First-principles data

We ran r²SCAN+rVV10 on rearranged clean β-Si3N4(0001) + 5.3 Cl(ads) per nm² (surface area of 1.50 nm² per cell) (remark: a rebuilt layer, which a real surface needn't reach; from a provisional projection) and found that its average Si-N back-bond ICOHP before surface modification (bonds that stay intact, surface Si that receives 1 added Cl) is -8.51 eV and its average Si-N back-bond ICOHP after surface modification (unbroken bonds, surface Si with 1 added Cl) is -7.84 eV.